Simulation summary

Au8Ge (I4/mmm), neutral Ge-on-Au antisite (next to 11 Au and 1 Ge), 27-atom cell, Ge-rich; BEEF-vdW (remark: doubtful: it includes the strain energy of another functional's geometry); ΔE_f 0.3 eV
Ag3SeF2 (Immm), neutral Se vacancy, pure-element reservoirs, 30-atom supercell; HSE (remark: doubtful: it includes the strain energy of another functional's geometry); ΔE_f 0.4 eV
Rh4MnLa2Ge3 (P-4m2), neutral Mn antisite on the La site, pure-element reservoirs, 30-atom supercell; HSE (remark: not the ground state; doubtful: it includes the strain energy of another functional's geometry); ΔE_f 2.6 eV
NbTiY2Ge2 (P-4m2), neutral Nb antisite on the Y site, pure-element reservoirs, 24-atom supercell; GGA-PBEsol; ΔE_f 1.2 eV